Computed values

Formula & System & Theory & Remark & Energy relative to AbC AbA stacking [meV per unit cell] & d$_{int}$ (distance between the layers' facing atomic planes) [Å] \\
\hline
a parallel bilayer of H-WTe2 on SnS2 midway between AbC AbA and AbC BcB stacking & sites lettered from the bottom, anions in capitals, strained to a common lattice & rev-vdW-DF2 & not checked against measurements; rough, as the gap is nearly or fully closed; sensitive to the choice of valence shells & 15.41 & 3.291 \\